Computed values

amorphous Si3N4 with 4.3 NH2 and 4.3 NH per nm², inhibitor layer of dichlorodimethylsilane (bound by SiMe2Cl2 + H* → SiC2H6Cl* + HCl), 1.16 nm² cell / r2SCAN+rVV10 (remark: this method missed its lab check on layers' densities and losses; one patch of a glass that a learned potential made; the slab has a lower form) / saturated surface coverage, with filling stopped when sites run out or the energy gain per further molecule is more than 0.5 eV below that of the first: 2.6 molecules per nm²
a-SiO2 (4.1 OH/nm²), inhibitor layer of bis(dimethylamino)dimethylsilane (bound by SiMe2(NMe2)2 + H* → SiC4H12N* + C2H7N), supercell area of 1.45 nm² / ωB97M-V//r2SCAN+rVV10 (remark: r2SCAN+rVV10 missed its lab check on layers' densities and losses; one patch of a glass that a learned potential made; the slab has a lower form) / saturated surface coverage, with filling stopped when sites run out or the energy gain per further molecule is more than 0.7 eV below that of the first: 2.1 molecules per nm²
amorphous Al2O3 with 7.2 OH per nm², inhibitor layer of CF3COOH (bound by CF3COOH + OH* → C2O2F3* + H2O), 1.11 nm² cell / optB88-vdW//r2SCAN+rVV10 (remark: r2SCAN+rVV10 missed its lab check on layers' densities and losses; one patch of a glass that a learned potential made; the slab has a lower form) / saturated surface coverage, with filling stopped when sites run out or the energy gain per further molecule is more than 0.9 eV below that of the first: 3.6 molecules per nm²
clean copper (111) surface, inhibitor layer of butyl(dimethylamino)dimethylsilane (bound by SiMe2(nBu)(NMe2) → SiC8H20N* + ½ H2), supercell area of 1.48 nm² / RPBE//r2SCAN+rVV10 (remark: r2SCAN+rVV10 missed its lab check on layers' densities and losses) / saturated surface coverage, with filling stopped when sites run out or the energy gain per further molecule is more than 0.5 eV below that of the first: 2.0 molecules per nm²